Simulation summary

* monoclinic Cd₂ZnHgSe₂Te₂ (space group Pm), 1:1 superlattice: PBE mean distance from Hg to its 4 nearest neighbours 2.794 Å, mean distance from Zn to its 4 nearest neighbours 2.640 Å